4-formula-unit SrTiO3 perovskite supercell with 3 Ba substituted for Sr, lowest arrangement found, (110) film at -2% biaxial strain, space group Pmm2 by r²SCAN+rVV10 (remark: not checked against measurements; for one orientation of the dopants) => strain energy referenced to the fully relaxed, stress-free cell 47.2 meV per formula unit, mean in-plane stress (positive for tension) -6.9 GPa
anatase TiO2, (112) film at +1% biaxial strain, space group C2/c by PBEsol (remark: not checked against measurements) => strain energy referenced to the fully relaxed, stress-free cell 4.8 meV per formula unit, mean in-plane stress (positive for tension) 2.2 GPa
rutile TiO2, (110) film clamped to the lattice of RuO2, space group Cmm2 by PBEsol (remark: not checked against measurements) => strain energy referenced to the fully relaxed, stress-free cell 80.8 meV per formula unit, mean in-plane stress (positive for tension) 2.8 GPa, film in-plane strain set through the basal cell parameter (positive in tension) -2.77 %, imposed in-plane lattice strain via the c-axis length (+ = tensile) 5.25 %
perovskite GdScO3, (001) film at +1% biaxial strain, space group P21/m by r²SCAN+rVV10 (remark: not checked against measurements) => strain energy referenced to the fully relaxed, stress-free cell 10.6 meV per formula unit, mean in-plane stress (positive for tension) 2.8 GPa
perovskite-type SrTiO3, film orientation: (110), biaxial strain: +2%, space group: Cc, No. 9 by PBEsol (remark: not checked against measurements) => strain energy referenced to the fully relaxed, stress-free cell 41.2 meV per formula unit, mean in-plane stress (positive for tension) 5.4 GPa
4-formula-unit SrTiO3 perovskite supercell with 1 Ba substituted for Sr, (001) film at -3% biaxial strain, space group Cmm2 by LDA (remark: not checked against measurements; for one orientation of the dopants) => strain energy referenced to the fully relaxed, stress-free cell 111.9 meV per formula unit, mean in-plane stress (positive for tension) -10.1 GPa
rutile TiO2 with 2 Al for Ti and 1 O vacancy in 8 formula units, lowest arrangement found, (101) film strained 50% of the way to the lattice of RuO2, space group P1 by LDA (remark: not checked against measurements) => strain energy referenced to the fully relaxed, stress-free cell 0.9 meV per formula unit, mean in-plane stress (positive for tension) -0.9 GPa, film in-plane strain set through the basal cell parameter (positive in tension) -0.82 %, imposed in-plane lattice strain via the c-axis length (+ = tensile) 2.57 %
TiO2 in the rutile structure with Sn occupying 1 of the Ti sites in 8 formula units, (110)-oriented film under -2% biaxial strain, space group C2/m by PBEsol (remark: not checked against measurements) => strain energy referenced to the fully relaxed, stress-free cell 37.3 meV per formula unit, mean in-plane stress (positive for tension) -10.4 GPa
TiO2:Sc (rutile, 2 Sc_Ti + 1 V_O in 8 f.u.), lowest arrangement found, (110) film clamped to the lattice of IrO2, space group Imm2 by PBEsol (remark: not checked against measurements; for one orientation of the dopants) => strain energy referenced to the fully relaxed, stress-free cell 64.7 meV per formula unit, mean in-plane stress (positive for tension) -2.2 GPa, film in-plane strain set through the basal cell parameter (positive in tension) -3.75 %, imposed in-plane lattice strain via the c-axis length (+ = tensile) 3.66 %
MgO in the rock-salt structure with Be occupying 2 of the 16 Mg sites in the cell, one quasi-random supercell, (111)-oriented film, +2% epitaxial strain, P1 symmetry by PBEsol (remark: not checked against measurements) => strain energy referenced to the fully relaxed, stress-free cell 14.6 meV per formula unit, mean in-plane stress (positive for tension) 6.1 GPa
Ruddlesden-Popper Sr3Ti2O7, (001) film clamped to the lattice of SrRuO3, space group I4/mmm by PBEsol (remark: not checked against measurements) => strain energy referenced to the fully relaxed, stress-free cell 3.7 meV per formula unit, mean in-plane stress (positive for tension) 1.1 GPa, biaxial strain (positive = tensile) 0.35 %
MgO (rock salt), (111)-oriented film under +1% biaxial strain, space group R-3m by r²SCAN+rVV10 (remark: not checked against measurements) => strain energy referenced to the fully relaxed, stress-free cell 4.9 meV per formula unit, mean in-plane stress (positive for tension) 4.1 GPa
TiO2 in the rutile structure with Sn occupying 1 of the Ti sites in 8 formula units, coherent (110) epitaxy on RuO2, no misfit relaxation, film symmetry C2/m by LDA (remark: not checked against measurements) => strain energy referenced to the fully relaxed, stress-free cell 73.7 meV per formula unit, mean in-plane stress (positive for tension) 1.4 GPa, film in-plane strain set through the basal cell parameter (positive in tension) -3.22 %, imposed in-plane lattice strain via the c-axis length (+ = tensile) 4.21 %
rutile TiO2 with 2 Al for Ti and 1 O vacancy in 16 formula units, lowest arrangement found, (100) film at +1% biaxial strain, space group P1 by PBEsol (remark: not checked against measurements; the rutile cell can't hold a distortion that may lower it) => strain energy referenced to the fully relaxed, stress-free cell 5.6 meV per formula unit, mean in-plane stress (positive for tension) 2.9 GPa
rutile TiO2, (111) film strained 25% of the way to the lattice of MoO2, space group C2/c by PBEsol (remark: not checked against measurements) => strain energy referenced to the fully relaxed, stress-free cell 5.1 meV per formula unit, mean in-plane stress (positive for tension) 2.3 GPa, film in-plane strain set through the basal cell parameter (positive in tension) 1.37 %, imposed in-plane lattice strain via the c-axis length (+ = tensile) -1.41 %
TiO2:Al (rutile, 2 Al_Ti + 1 V_O in 8 f.u.), lowest arrangement found, (110) film strained 50% of the way to the lattice of MoO2, space group Cm by LDA (remark: not checked against measurements) => strain energy referenced to the fully relaxed, stress-free cell 49.8 meV per formula unit, mean in-plane stress (positive for tension) 1.1 GPa, film in-plane strain set through the basal cell parameter (positive in tension) 3.45 %, imposed in-plane lattice strain via the c-axis length (+ = tensile) -2.89 %
rutile-phase TiO2 doped substitutionally with 1 Al in place of Ti and interstitially with 1 H per 8 formula units, lowest-energy arrangement considered, 0% biaxial epitaxial strain, (110) film, SG P1 by LDA (remark: not checked against measurements) => strain energy referenced to the fully relaxed, stress-free cell 0.0 meV per formula unit, mean in-plane stress (positive for tension) 0.0 GPa
perovskite-type SrTiO3, (001) film coherently strained to SrRuO3, space group Cc by r²SCAN+rVV10 (remark: not checked against measurements; its symmetry isn't settled) => strain energy referenced to the fully relaxed, stress-free cell 0.6 meV per formula unit, mean in-plane stress (positive for tension) 0.7 GPa, biaxial strain (positive = tensile) 0.32 %
TiO2:Y (rutile, 2 Y_Ti + 1 V_O in 8 f.u.), 0% biaxially strained (110) film, most stable arrangement identified, orthorhombic Imm2 by r²SCAN+rVV10 (remark: not checked against measurements; for one orientation of the dopants) => strain energy referenced to the fully relaxed, stress-free cell 0.0 meV per formula unit, mean in-plane stress (positive for tension) 0.0 GPa
anatase TiO2:Si (1 Si_Ti per 8 f.u.), (001)-oriented film under 0% biaxial strain, space group P-42m by r²SCAN+rVV10 (remark: not checked against measurements) => strain energy referenced to the fully relaxed, stress-free cell 0.0 meV per formula unit, mean in-plane stress (positive for tension) 0.0 GPa
rutile TiO2 with 1 Si for Ti in 8 formula units, (101) film clamped to the lattice of SnO2, space group P1 by r²SCAN+rVV10 (remark: not checked against measurements) => strain energy referenced to the fully relaxed, stress-free cell 132.2 meV per formula unit, mean in-plane stress (positive for tension) 10.4 GPa, film in-plane strain set through the basal cell parameter (positive in tension) 4.58 %, imposed in-plane lattice strain via the c-axis length (+ = tensile) 9.58 %
perovskite-type LaLuO3, (001)-oriented film under +1% biaxial strain, space group P21/m by PBEsol (remark: not checked against measurements) => strain energy referenced to the fully relaxed, stress-free cell 10.8 meV per formula unit, mean in-plane stress (positive for tension) 2.5 GPa
8-formula-unit SrTiO3 perovskite supercell with 4 Ca substituted for Sr, one quasi-random cell, (110) film at -2% biaxial strain, space group Pm by PBEsol (remark: not checked against measurements; the perovskite cell's tilts and polarity may come from its cation order; for one orientation of the dopants) => strain energy referenced to the fully relaxed, stress-free cell 43.9 meV per formula unit
perovskite-type SrSnO3, (110)-oriented film under 0% biaxial strain, space group P-1 by LDA (remark: not checked against measurements; functionals give different space groups) => strain energy referenced to the fully relaxed, stress-free cell 0.2 meV per formula unit, mean in-plane stress (positive for tension) -0.1 GPa